Simulation summary

With r2SCAN+U, we obtain for TlCo<sub>2</sub>PaO<sub>6</sub> in Cmcm, no. 63 an abs(m<sub>spin</sub>) on Co (SOC) of 2.76 μ_B and an abs(m<sub>spin</sub>) on O (SOC) of 0.23 μ_B.
Calculations on Zr2Ni2Pd in P4/mbm with r2SCAN yield an average volume of zirconium atoms by Bader partitioning of 13.5 Å^3, an average volume of nickel atoms by Bader partitioning of 15.8 Å^3 and an average volume of palladium atoms by Bader partitioning of 20.9 Å^3.
Calculations on LiInThCl<sub>6</sub> in P-31c, no. 163 with r2SCAN+rVV10 yield a size of the In NMR quadrupolar coupling C<sub>Q</sub> of 9.30 MHz, a maximum indium nuclear quadrupole resonance (NQR) frequency of 1.55 MHz, a V<sub>zz</sub> at the Th nucleus of 3.89 ×10²¹ V/m², a Th-site field-gradient asymmetry parameter of 0.00, a size of the Th NMR quadrupolar coupling C<sub>Q</sub> of 293 MHz and a maximum thorium nuclear quadrupole resonance (NQR) frequency of 87.8 MHz.
Calculations on Ag<sub>2</sub>Zn<sub>8</sub>Al<sub>3</sub> in P2/m, no. 10 with r2SCAN yield an average volume of silver atoms by Bader partitioning of 18.8 Å^3, an average volume of zinc atoms by Bader partitioning of 16.2 Å^3 and an average volume of aluminum atoms by Bader partitioning of 13.3 Å^3.
Calculations on marcasite-type MnSb<sub>2</sub> with r2SCAN yield a C11 of 106 GPa, a C12 of 33.3 GPa, a C13 of 49.7 GPa, a C22 of 122 GPa, a C23 of 33.3 GPa and a C33 of 56.0 GPa.
With r2SCAN, we obtain for Mg8Pt2Cu in Immm an average volume of magnesium atoms by Bader partitioning of 7.2 Å^3, an average volume of platinum atoms by Bader partitioning of 49.6 Å^3 and an average volume of copper atoms by Bader partitioning of 43.8 Å^3.
With r2SCAN, we obtain for MoFeNiRh in I-4m2, no. 119 an ε<sub>1</sub> at 633 nm of 2.1 and an absorptive part ε<sub>2</sub> of the complex permittivity for 633 nm light of 37.
With r2SCAN, we obtain for Sr6Zn5Ga in Cmmm a (ρλ)_max (worst transport axis) of 20.5 ×10⁻¹⁶ Ω m².
Calculations on Ba3P4O13 in P-1 with r2SCAN yield a CBM effective mass of 0.52 m_e.
With r2SCAN, we obtain for MgZn<sub>2</sub>Ga<sub>5</sub> in Immm, no. 71 a (ρλ)_max (worst transport axis) of 14.4 ×10⁻¹⁶ Ω m².
With r2SCAN+rVV10, we obtain for Cs2SbCl4F2 in P-1 an effective mass of holes at an angle of 7° to [01−1] of 2.4 m_e, an effective mass of holes at an angle of 8° to [011] of 14 m_e and a hole mass 4° off the bc-plane normal of 42 m_e.
Calculations on 4H-BaCrO3 in P63/mmc with r2SCAN+U yield a V<sub>zz</sub> at the Cr nucleus of -0.12 ×10²¹ V/m², a Cr-site field-gradient asymmetry parameter of 0.00, a size of the Cr NMR quadrupolar coupling C<sub>Q</sub> of 0.448 MHz and a maximum chromium nuclear quadrupole resonance (NQR) frequency of 0.224 MHz.
Calculations on BaCdIn<sub>2</sub>Cl<sub>6</sub> in R-3, no. 148 with HSE06 yield a computed minimum direct energy gap of 4.06 eV and a computed E<sub>gap</sub> with SO coupling of 3.86 eV.
Calculations on Zr<sub>2</sub>ZnGa<sub>3</sub> in R-3m, no. 166 with r2SCAN yield an average volume of zirconium atoms by Bader partitioning of 16.8 Å^3, an average volume of zinc atoms by Bader partitioning of 15.4 Å^3 and an average volume of gallium atoms by Bader partitioning of 17.4 Å^3.
Calculations on Cu2Sn3 in P63/mmc with r2SCAN yield an incompressibility of 78 GPa.
Calculations on (C<sub>3</sub>H<sub>5</sub>ON<sub>2</sub>)(NO<sub>3</sub>) in Cc, no. 9 with r2SCAN+rVV10 yield an electron DOS effective mass of 14 m_e, a conduction band effective density of states N<sub>c</sub> at 300 K of 1.3e+21 cm⁻³, a gap to the next-higher conduction band of 0.00 eV, a valence-band hole effective mass of 6.7 m_e, a valence band DOS mass of 12 m_e and a valence band effective density of states N<sub>v</sub> at 300 K of 1.1e+21 cm⁻³.